Computed values

crystal	case	method	remark	net charge on Hf from ground-state IAO population analysis [e]
amorphous SiO₂ with a monoclinic HfO₂(001) overlayer	Hf atom (bonded to 6 O at 2.00 to 2.14 Å; 2.3 Å from the defect's centre; 4.2 Å into the monoclinic HfO2 from the interface) at an O vacancy (charge +2; 2.5 Å into the monoclinic HfO2 from the interface) in a stack	HSE	one small model of the interface	1.51